Simulation summary

Crystal; Symmetry; System; Theory; Theoretical band gap [eV]
orthorhombic Zn2Ca2Sr5Ba3; No. 44; -; HSE; 0.00
RhIr2Fe; -; film, in (100) orientation,, approximately 8 Å in thickness, {110}-oriented in the parent tetragonal frame, chromium in place of the outermost iron; HSE; 0.00